PBEsol+D3(BJ) gives a wurtzite gallium monophosphide(11$\bar{2}$0) slab (space group P6$_{3}$mc) (thickness t = 9.7 Å) an electron affinity of 3.88 eV. Measurements on GaP (F-43m) find an electron affinity of 4 eV (300 K).

rVV10 predicts that a (001) film of ScLuO3 (about 12 Å thick (on the ordered crystal's own axes)) has an electron affinity of 2.53 eV.

HSE06 predicts that a sheet of ScBiSb2Te6 (remark: doubtful) has an electron affinity of 3.88 eV.

PBE+D4 predicts that a sheet of rhombohedral Sb2Se3 (space group R-3m) (3 layers) has an electron affinity of 4.93 eV. As measured, Sb2Se3 (Pnma) has an electron affinity of 4.15 eV.

PBEsol predicts that the (110) surface of SnGe (space group F-43m) (4.3 Å film, hydrogen-capped) has an electron affinity of 3.39 eV.

HSE06@PBE predicts that a GeSiN$_{2}$O(0 1 0) slab (space group Cc) (thickness t = 5.7 Å) has an electron affinity of 3.98 eV.

PBE predicts that a GdEuO$_{2}$(11$\bar{2}$0) slab (space group R3m) (thickness t = 7.7 Å) has an electron affinity of 2.34 eV.

MS2 gives a 2D slab of Sb$_{2}$SeTe$_{2}$ (remark: doubtful) an electron affinity of 4.29 eV.

PBE predicts that the (11-20) surface of CdMgSSe (space group P3m1) (6.3 Å film) has an electron affinity of 3.72 eV.

HSEsol gives a 2D slab of 3R-molybdenum(IV) selenide (layer count 2) (remark: doubtful) an electron affinity of 3.86 eV.

LDA predicts that the (010) surface of MgZnO2 (space group Cm) (6.5 Å film) has an electron affinity of 3.53 eV.

r2SCAN+D3(BJ) predicts that a Cd$_{4}$SeTe$_{3}$(0 1 0) slab (space group Cm) (thickness t = 11.5 Å) has an electron affinity of 4.01 eV.